DFT-r2SCAN gives K3TbSi2O7 in P63/mcm a formation energy of -2.9 eV per atom.
DFT-r2SCAN gives Ni2RhCu5 in C2/m a formation energy of 0.1 eV per atom.
r2SCAN+rVV10 gives SiBr2Cl2 in C2/c a formation energy of -1.2 eV per atom.
DFT-r2SCAN gives Ba2SrPt4Sn3 in P-4m2 a formation energy of -0.8 eV per atom.
DFT-r2SCAN gives CaPdSn6 in Amm2 a formation energy of -0.2 eV per atom.
r2SCAN+rVV10 predicts that TlPmGeBr6 in P312 has a formation energy of -1.3 eV per atom.
DFT-r2SCAN predicts that Ca2HfPt7P3 in I-4m2 has a formation energy of -1.1 eV per atom.
r2SCAN+rVV10 gives C12H18Cl3NO2Si2Ti in P-1 a formation energy of -0.4 eV per atom.
DFT-r2SCAN gives Ta3P in P42/n a formation energy of -0.7 eV per atom.
r2SCAN+rVV10 predicts that K2Y2NpSe6 in C2/m has a formation energy of -1.9 eV per atom.
r2SCAN+U+rVV10 predicts that Cu2FeI4 in I-42m has a formation energy of -0.3 eV per atom.
DFT-r2SCAN gives CaLaZn4 in Immm a formation energy of -0.3 eV per atom.
r2SCAN+rVV10 predicts that CaLa4Bi5 in Immm has a formation energy of -1.2 eV per atom.
r2SCAN+rVV10 gives KAgZrTe3 in P21/m a formation energy of -0.9 eV per atom.
DFT-r2SCAN gives HfTaB2 in Amm2 a formation energy of -0.8 eV per atom.
DFT-r2SCAN predicts that LaPr2N3 in Immm has a formation energy of -1.5 eV per atom.
DFT-r2SCAN predicts that La2PdAl7 in P-4m2 has a formation energy of -0.6 eV per atom.
r2SCAN+rVV10 predicts that Cs2Se3 in Cmc21 has a formation energy of -1.0 eV per atom.
DFT-r2SCAN predicts that HfTi2Ni in P4/mmm has a formation energy of -0.1 eV per atom.
DFT-r2SCAN predicts that Sr2Pd6As5 in I4/mmm has a formation energy of -0.7 eV per atom.
DFT-r2SCAN predicts that MgPd4Pt in Cmmm has a formation energy of -0.4 eV per atom.
DFT-r2SCAN gives CsLu(BH4)4 in I41/a a formation energy of -0.4 eV per atom.
r2SCAN+U+rVV10 gives Cu3(SeO3)2Br2 in C2/m a formation energy of -0.8 eV per atom.
r2SCAN+rVV10 gives FrK5Cl6 in C2/m a formation energy of -2.3 eV per atom.